Computed values

monoclinic MgNiSi₂ (magnesium nickel silicide) [P2₁/m] was studied in r2SCAN meta-GGA, where its ρ_calc equals 3.92 g/cm³, its signed distance to the hull of all other phases (positive above) equals 35 meV/atom, its E_coh equals 4.23 eV per atom and its DOS at the Fermi level equals 0.28 per eV per atom.
rhombohedral La₄Ni₂InB₆ (lanthanum nickel indium boride) [R3̄m] was studied in r2SCAN meta-GGA, where its ρ_calc equals 6.86 g/cm³, its signed distance to the hull of all other phases (positive above) equals 21 meV/atom, its E_coh equals 5.49 eV per atom and its DOS at the Fermi level equals 0.31 per eV per atom.
orthorhombic La₂NiGaSi₂ (lanthanum nickel gallium silicide) [Imm2] was studied in r2SCAN meta-GGA, where its ρ_calc equals 5.94 g/cm³, its signed distance to the hull of all other phases (positive above) equals 43 meV/atom, its E_coh equals 4.91 eV per atom and its DOS at the Fermi level equals 0.49 per eV per atom.
rooseveltite (bismuth arsenate) was studied in r2SCAN meta-GGA, where its ρ_calc equals 7.14 g/cm³, its signed distance to the hull of all other phases (positive above) equals -135 meV/atom and its E_coh equals 4.18 eV per atom. Measurements on BiAsO4 (P21/c) find a density of 7.14 g/cm³ (monoclinic, 298 K).
rhombohedral C1 Hf2 N1 [R3̄m] was studied in r2SCAN meta-GGA, where its ρ_calc equals 13.19 g/cm³, its signed distance to the hull of all other phases (positive above) equals 9 meV/atom, its E_coh equals 7.84 eV per atom and its DOS at the Fermi level equals 0.22 per eV per atom.
orthorhombic Bi2 S2 Se1 [Pnma] was studied in r2SCAN+D4, where its ρ_calc equals 6.92 g/cm³ and its signed distance to the hull of all other phases (positive above) equals 13 meV/atom.
Within r2SCAN meta-GGA, LiNpSb2 [P4/nmm] is found to have a ρ_calc of 7.96 g/cm³, a signed distance to the hull of all other phases (positive above) of -33 meV/atom, an E_coh of 3.58 eV per atom and a DOS at the Fermi level of 0.18 per eV per atom.
alpha-gallium oxyhydroxide was studied in r2SCAN+rVV10, where its ρ_calc equals 5.26 g/cm³, its signed distance to the hull of all other phases (positive above) equals -19 meV/atom and its E_coh equals 4.55 eV per atom. Experiment gives it a density of 5.23 g/cm³ (orthorhombic, 298 K).
Within r2SCAN meta-GGA, orthorhombic intermetallic MnAl₃ [Pnma] is found to have a ρ_calc of 3.88 g/cm³, a signed distance to the hull of all other phases (positive above) of 88 meV/atom, an E_coh of 3.64 eV per atom and a DOS at the Fermi level of 0.40 per eV per atom. In the lab, MnAl3 (phase not stated) shows a density of 3.896 g/cm³ (X-ray).
Pb2Y2O7 [Fd-3m] was studied in r2SCAN meta-GGA, where its ρ_calc equals 7.71 g/cm³, its signed distance to the hull of all other phases (positive above) equals -35 meV/atom and its E_coh equals 5.39 eV per atom.
Within r2SCAN+rVV10, monoclinic titanium tritelluride [P2₁/m] is found to have a ρ_calc of 6.53 g/cm³, a signed distance to the hull of all other phases (positive above) of 42 meV/atom, an E_coh of 3.66 eV per atom and a DOS at the Fermi level of 0.34 per eV per atom.
Within r2SCAN meta-GGA, rhombohedral Ir₂B (iridium boride) [R3̄m] (NM calculation) is found to have a ρ_calc of 18.19 g/cm³, an E_coh of 6.98 eV per atom and a DOS at the Fermi level of 0.412 per eV per atom.
ZnGaPS [R3m] was studied in r2SCAN+rVV10, where its ρ_calc equals 4.08 g/cm³, its E_coh equals 3.35 eV per atom and its DOS at the Fermi level equals 0.058 per eV per atom.
monoclinic Pa₂VS₆ (protactinium vanadium sulfide) [P2₁/c] was studied in r2SCAN+rVV10, where its ρ_calc equals 6.49 g/cm³, its signed distance to the hull of all other phases (positive above) equals -29 meV/atom and its E_coh equals 5.85 eV per atom.
Within r2SCAN meta-GGA, monoclinic double perovskite Sr₂CaMoO₆ is found to have a ρ_calc of 4.90 g/cm³, a signed distance to the hull of all other phases (positive above) of -21 meV/atom and an E_coh of 5.77 eV per atom.
Within r2SCAN+rVV10, cubic ordered In₀.₂₅Al₀.₇₅Sb [P4̄3m] is found to have a ρ_calc of 4.66 g/cm³, a signed distance to the hull of all other phases (positive above) of 6 meV/atom and an E_coh of 3.36 eV per atom.
Within r2SCAN+rVV10, Ti5Si2Sb2 [Cmce] is found to have a ρ_calc of 5.74 g/cm³, a signed distance to the hull of all other phases (positive above) of -18 meV/atom, an E_coh of 5.17 eV per atom and a DOS at the Fermi level of 0.62 per eV per atom.
Within r2SCAN meta-GGA, tetragonal intermetallic Zr₄MoZn₃ [P4/mmm] is found to have a ρ_calc of 7.35 g/cm³, a signed distance to the hull of all other phases (positive above) of 11 meV/atom, an E_coh of 4.36 eV per atom and a DOS at the Fermi level of 0.61 per eV per atom.
Within r2SCAN+rVV10, orthorhombic Ag2 Ge1 Te3 [Imm2] is found to have a ρ_calc of 6.03 g/cm³, a signed distance to the hull of all other phases (positive above) of 21 meV/atom, an E_coh of 3.03 eV per atom and a DOS at the Fermi level of 0.17 per eV per atom.
Within r2SCAN meta-GGA, Hf4Pd [I4/mmm] is found to have a ρ_calc of 13.19 g/cm³, a signed distance to the hull of all other phases (positive above) of 43 meV/atom, an E_coh of 6.17 eV per atom and a DOS at the Fermi level of 0.90 per eV per atom.
Within r2SCAN+rVV10, monoclinic Ge1 Ra1 S3 [P2₁/c] is found to have a ρ_calc of 4.76 g/cm³, a signed distance to the hull of all other phases (positive above) of -8 meV/atom and an E_coh of 4.31 eV per atom.
Within r2SCAN meta-GGA, monoclinic Cd2 N1 Sb3 Sn2 [C2] is found to have a ρ_calc of 6.07 g/cm³, a signed distance to the hull of all other phases (positive above) of 146 meV/atom, an E_coh of 2.56 eV per atom and a DOS at the Fermi level of 0.01 per eV per atom.
hexagonal Ni₃Sn was studied in OFR2, where its ρ_calc equals 9.83 g/cm³ and its DOS at the Fermi level equals 0.53 per eV per atom.
Within r2SCAN meta-GGA, tetragonal As1 Ge3 La2 Pd4 [P4mm] is found to have a ρ_calc of 8.49 g/cm³, a signed distance to the hull of all other phases (positive above) of 41 meV/atom, an E_coh of 4.80 eV per atom and a DOS at the Fermi level of 0.44 per eV per atom.
Within r2SCAN meta-GGA, triclinic ordered In₀.₅Ga₁.₅O₃ [P1̄] is found to have a ρ_calc of 6.13 g/cm³, a signed distance to the hull of all other phases (positive above) of 12 meV/atom and an E_coh of 4.81 eV per atom.
chalcopyrite magnesium silicon arsenide was studied in r2SCAN+rVV10, where its ρ_calc equals 3.62 g/cm³, its signed distance to the hull of all other phases (positive above) equals -21 meV/atom and its E_coh equals 3.60 eV per atom.
tetragonal intermetallic HfNbAg [P4/nmm] was studied in r2SCAN meta-GGA, where its ρ_calc equals 11.17 g/cm³, its signed distance to the hull of all other phases (positive above) equals -4 meV/atom, its E_coh equals 5.31 eV per atom and its DOS at the Fermi level equals 0.78 per eV per atom.
Within r2SCAN meta-GGA, Hf3RhC2 [P63/mmc] is found to have a ρ_calc of 12.79 g/cm³, an E_coh of 7.49 eV per atom and a DOS at the Fermi level of 0.30 per eV per atom.
tetragonal barium peroxide [I4/mmm] was studied in r2SCAN meta-GGA, where its ρ_calc equals 5.65 g/cm³, its signed distance to the hull of all other phases (positive above) equals -208 meV/atom and its E_coh equals 4.66 eV per atom. Experimentally, it has a density of 5.43 g/cm³ (tetragonal).
Within r2SCAN meta-GGA, tetragonal GdPt₂Si₂ (gadolinium platinum silicide) [P4/nmm] is found to have a ρ_calc of 11.57 g/cm³, a signed distance to the hull of all other phases (positive above) of -74 meV/atom, an E_coh of 6.10 eV per atom and a DOS at the Fermi level of 0.44 per eV per atom.
Within r2SCAN meta-GGA, orthorhombic lanthanum monosilicide [Cmcm] is found to have a ρ_calc of 5.37 g/cm³, a signed distance to the hull of all other phases (positive above) of -33 meV/atom, an E_coh of 5.11 eV per atom and a DOS at the Fermi level of 0.70 per eV per atom. In the lab, LaSi (orthorhombic, Pnma) shows a density of 5.386 g/cm³ (X-ray density).
Within r2SCAN meta-GGA, hafnon (hafnium silicate) is found to have a ρ_calc of 6.95 g/cm³, a signed distance to the hull of all other phases (positive above) of -40 meV/atom and an E_coh of 7.18 eV per atom. In experiments on it, the density is 7 g/cm³ (hafnon, zircon type).